At the ωB97M(2)//PBE0-D3(BJ) level, the gas-phase reaction WCl3(OiPr)3 → WCl2(OiPr)3 + Cl (remark: the functionals disagree widely) shows a ΔH_diss(298 K) of the bond of 305.5 kJ/mol.
At the CCSD(T)//PBE0-D3(BJ) level, the gas-phase reaction Co(MeCp)(C2H4)2 → Co(C2H4)2 + MeCp (remark: not checked against measurements; a large T1 diagnostic; the program warned about an electronic state) shows a ΔH_diss(298 K) of the bond of 345.0 kJ/mol.